DFT results

Crystal	Space group	Method	Remark	ΔH_mix relative to CuBi₂CrO₆ (C2/m) and CuSc₂CrO₆ (C2/m) [meV atom⁻¹]
CuScBiCrO₆	Cm	HSE06	doubtful: the cell and its end members may not have kept one structure	20.28